When beta-GaN is calculated with revPBE0 (remark: doubtful: it includes the strain energy of another functional's geometry), the energy difference ΔE with respect to the wurtzite phase is 8.92 meV/atom.
We ran DFT-LDA on BeS [P-3m1] (remark: doubtful: it includes the strain energy of another functional's geometry) and found that its energy difference ΔE with respect to the wurtzite phase is 131.8 meV/atom.
We ran PBEsol+D4 on zinc-blende MgSe and found that its energy difference ΔE with respect to the wurtzite phase is 5.64 meV/atom.
We ran HSE06 hybrid DFT on AlN [P63/mmc] (remark: doubtful: it includes the strain energy of another functional's geometry) and found that its energy difference ΔE with respect to the wurtzite phase is 329.6 meV/atom.
We ran PBEsol+D3(BJ) on BeTe [F-43m] (remark: doubtful: it includes the strain energy of another functional's geometry) and found that its energy difference ΔE with respect to the wurtzite phase is -6.16 meV/atom.
When wurtzite CdO (Cmc2₁ starting structure) is calculated with DFT (PBEsol), the energy difference ΔE with respect to the wurtzite phase is 0.000 meV/atom.
When rock-salt LaN is calculated with RPA@r2SCAN, the energy difference ΔE with respect to the wurtzite phase is -58.50 meV/atom.